Computed values

Q: What does HSE06 give for HfZr7Mo4O16(PO4)8 [P1]?
A: The computed lowest direct bandgap is 4.85 eV, the computed energy gap including spin-orbit interaction is 4.84 eV, the crystal density is 3.43 g/cm3 and the ΔE vs. competing phases is 0 meV atom⁻¹.

Task: estimate the HSE06 result for AgHg2AlSe4 [I-42m].
Answer: computed lowest direct bandgap 0.99 eV and computed energy gap including spin-orbit interaction 0.90 eV

Task: estimate the HSE06 result for LaBN2 [P-1, No. 2].
Answer: computed lowest direct bandgap 3.41 eV

Q: What does HSE06 give for Ca4N2S [Pnma]?
A: The computed lowest direct bandgap is 3.01 eV.